clean Ru(0001) vs. amorphous SiO$_{2}$ with 4.1 OH/nm², initial uptake of MoCl5 after the inhibitor (dimethylamino)trimethylsilane (100 Pa; a layer with a one-molecule gap in each cell wherever it stays), 10 Pa precursor partial pressure
functional: transition-state theory on r2SCAN+rVV10 (no better than guessing on published processes)
remark: this method missed its lab check on sticking probabilities; first steps on ideal surfaces, not a film's selectivity; one patch of a glass that a learned potential made; the slab has a lower form; this approach missed its lab check on selectivity; uptake on Ru(0001) may be too high
log10 of the uptake rate ratio of Ru(0001) to SiO$_{2}$ at 250 °C: 6.2